Simulation summary

Formula, Symmetry, Method, Result
HfPdCuGa, "F-43m, No. 216", vdW-DF2, bulk modulus B 113 GPa
Rb4AuI2Cl, "P2/m, No. 10", PBEsol+D3, calculated smallest valence-to-conduction band gap at the same k-point 3.431 eV